First-principles data

At the HSE06 level, Sb on Si's site next to interstitial Si in diamond cubic Si (Fd-3m) (net spin 1 μB at charge +2 and 0 μB at charge +1) (remark: it has rearranged away from the named sites; the pair isn't bound at some charges; such values missed their lab check) shows a free-to-bound emission linewidth at 0 K (electron capture in charge state +2) of 0.12 eV.
At the HSE06 level, the N_O defect in baddeleyite (ZrO₂) (3-fold Zr-coordinated O site, mean distance 2.09 Å, total magnetic moment 1 μB for q = +4 and 0 μB for q = +3, metastable configuration for q = +3) (remark: it has rearranged away from the named sites; one charge is never the lowest (negative U); such values missed their lab check) shows a free-to-bound emission linewidth at 0 K (electron capture in charge state +4) of 0.52 eV.
According to r2SCAN, the Tc_Al defect in wurtzite AlN (P6₃mc, hexagonal) (total magnetization (μB): 0 for q = 0, 1 for q = -1, metastable minimum for q = -1) (remark: such values missed their lab check) has a spectral width of the emission at T = 0 K (h⁺ capture, initial q = -1) of 0.55 eV.
At the DD-r²SCAN level, Re on Cd's site in zinc-blende CdTe (F-43m) (net spin 0 μB at charge +1 and 1 μB at charge 0, in a metastable form at charge 0) (remark: a lower electronic state was found; such values missed their lab check) shows a free-to-bound emission linewidth at 0 K (electron capture in charge state +1) of 0.12 eV and a spectral width of the emission at T = 0 K (h⁺ capture, initial q = 0) of 0.13 eV.
At the r2SCAN level, the Wᵢ defect in monoclinic HfO₂ (P2₁/c, monoclinic) (μ_tot(q = +3) = 1 μB, μ_tot(q = +2) = 0 μB) (remark: such values missed their lab check) shows a free-to-bound emission linewidth at 0 K (electron capture in charge state +3) of 0.45 eV.
According to HSE06, the C_N-V_N complex in beta-Si₃N₄ (at N sites with 3 Si neighbors (average 1.74 Å) and 3 Si neighbors (average 1.74 Å), spin moment 1 μB in the -1 charge state and 0 μB in the -2 charge state, with the -1 charge state in a metastable structure) (remark: the pair isn't bound at some charges; such values missed their lab check) has a free-to-bound emission linewidth at 0 K (electron capture in charge state -1) of 0.57 eV and a spectral width of the emission at T = 0 K (h⁺ capture, initial q = -2) of 0.57 eV.
According to HISS, the Si_Ge-Hᵢ complex in diamond-cubic Ge (μ_tot(q = +1) = 0 μB, μ_tot(q = 0) = 1 μB) (remark: one charge is never the lowest (negative U); such values missed their lab check) has a free-to-bound emission linewidth at 0 K (electron capture in charge state +1) of 0.07 eV and a spectral width of the emission at T = 0 K (h⁺ capture, initial q = 0) of 0.10 eV.
At the HSE06 level, the S_N-V_Ga complex in wurtzite GaN (total magnetization (μB): 3 for q = +1, 2 for q = 0, metastable minimum for q = 0) (remark: the spin is unsure; such values missed their lab check) shows a spectral width of the emission at T = 0 K (h⁺ capture, initial q = 0) of 0.40 eV.
At the DD-r²SCAN level, the Al_Ga-V_Zn complex in InGaZnO₄ (P2/m, monoclinic) (cation-ordered structure, total magnetic moment 1 μB for q = -1 and 0 μB for q = -2) (remark: one charge is never the lowest (negative U); such values missed their lab check) shows a free-to-bound emission linewidth at 0 K (electron capture in charge state -1) of 0.50 eV.
At the DD-r²SCAN level, the Al_Ga-V_O complex in monoclinic Ga₂O₃ (6 O around the Ga site (mean 2.00 Å) and 4 Ga around the O site (mean 2.01 Å), M = 0 μ_B for charge +2, 1 μ_B for charge +1, charge +1 in its metastable form) (remark: one charge is never the lowest (negative U); it has rearranged away from the named sites; the pair isn't bound at some charges; the host also self-traps holes; such values missed their lab check) shows a spectral width of the emission at T = 0 K (h⁺ capture, initial q = +1) of 0.55 eV.
At the DD-r²SCAN level, C on Si's site next to a vacancy of Si in 4H-SiC (P63mc) (on the hexagonal site of Si and the quasi-cubic site of Si, net spin 0 μB at charge 0 and 1 μB at charge -1, in a metastable form at charge -1) (remark: the spin is unsure; may be a broken-symmetry spin state; such values missed their lab check) shows a free-to-bound emission linewidth at 0 K (electron capture in charge state 0) of 0.32 eV and a spectral width of the emission at T = 0 K (h⁺ capture, initial q = -1) of 0.38 eV.
At the r2SCAN level, the Mo_Al defect in corundum (Al₂O₃) (μ_tot(q = +2) = 1 μB, μ_tot(q = +1) = 2 μB) (remark: such values missed their lab check) shows a free-to-bound emission linewidth at 0 K (electron capture in charge state +2) of 0.74 eV.
According to HSE06, the Hg_Ga defect in 3C-GaP (μ_tot(q = 0) = 1 μB, μ_tot(q = -1) = 0 μB) (remark: depends on the cell's size; such values missed their lab check) has a free-to-bound emission linewidth at 0 K (electron capture in charge state 0) of 0.11 eV.
According to r2SCAN, Pd on Ga's site in CuAu-I ordered InGaAs2 (P-4m2) (net spin 0 μB at charge +1 and 1 μB at charge 0) (remark: such values missed their lab check) has a free-to-bound emission linewidth at 0 K (electron capture in charge state +1) of 0.07 eV.
According to DD-r²SCAN, the Ta_Ge defect in tetragonal GeO₂ (μ_tot(q = +1) = 0 μB, μ_tot(q = 0) = 1 μB) (remark: such values missed their lab check) has a spectral width of the emission at T = 0 K (h⁺ capture, initial q = 0) of 0.58 eV.
At the DD-r²SCAN level, the Be_C-O_C complex in C (Fd-3m, cubic) (μ_tot(q = +1) = 1 μB, μ_tot(q = 0) = 0 μB) (remark: such values missed their lab check) shows a free-to-bound emission linewidth at 0 K (electron capture in charge state +1) of 0.50 eV.